Simulation summary

r2SCAN+rVV10 gives Cs2InBTe5 (P-1) a cell volume per atom of 39.1 Å3/atom.

PET-OMat, on slabs that it relaxed and DFT didn't gives U3Cu3Sn4 intermetallic (I-43d) (face: (1 0 0)) a ⟨γ⟩_Wulff (MLIP-only slab relaxation) of 1.13 J/m², a fraction of the equilibrium crystal shape covered by its dominant {hkl} family, from slabs relaxed only with a machine-learning potential of 50 %, an equilibrium morphology flatness (slabs optimized with a machine-learning force field alone) of 1, an elongation of the equilibrium crystal habit, based on surface slabs optimised with a machine-learned potential alone of 1, a Wulff shape sphericity from slabs relaxed only with a machine-learned potential of 0.98 and a {100} area fraction of the Wulff shape (slabs relaxed by MLIP only) of 1 %.